Computed values

Task: estimate the PBE+D3(BJ) result for rhombohedral ZrZnI6 [R3] (shear strain of +4.5% between the [11-20] and [1-100] directions).
Answer: mean distance to the nearest neighbour 2.815 Å, shortest distance from Zn to its first shell of neighbours 2.778 Å and longest distance from Zn to its first shell of neighbours 2.923 Å

Q: What does vdW-DF-C09 give for tetragonal AlCuGeSe4 [I-4] (biaxially strained by +2% in the (100) plane) (remark: doubtful)?
A: The mean electron effective mass is 0.15 m_e.

Task: estimate the DFT (PBEsol) result for corundum V2O3 [R-3c] (-3% biaxial strain in the (10-10) plane).
Answer: density of states within about 0.2 eV of the Fermi level 0.411 states/eV per atom, spin polarisation near the Fermi level 40.18 %, largest spin moment on one atom 0.986 μB, energy relative to the unstrained cell 21.14 meV/atom and mean in-plane stress, positive in tension -10.97 GPa
Experimentally, unstrained V2O3 (R-3c) has an ordered moment of 1.2 μB (for V).

Q: What does PBE0 give for rock-salt PbTe [Fm-3m]?
A: The theoretical band gap is 1.7 eV.
As measured, it has a band gap of 0.3 eV (approximate).